Computed values

r2SCAN+rVV10 predicts that the (10-14) surface of rhombohedral NiSnO3 (space group R-3, no. 148) has a γ_surf of 1.46 J/m².